{"compound": "WGeSiO₆", "space_group": "P2, no. 3", "method": "rev-vdW-DF2", "a-axis lattice constant [Å]": 5.386, "b-axis length [Å]": 4.997, "lattice constant c [Å]": 5.812, "crystal density [g cm⁻³]": 4.161, "avg. NN distance rNN [Å]": 1.694, "β (conventional cell) [deg]": 103.8}
{"compound": "NbSTe", "space_group": "P6₃mc, no. 186", "system": "with the lattice vectors of MoSTe", "method": "optB88-vdW", "density of states within about 0.2 eV of the Fermi energy [states/eV per atom]": 1.382}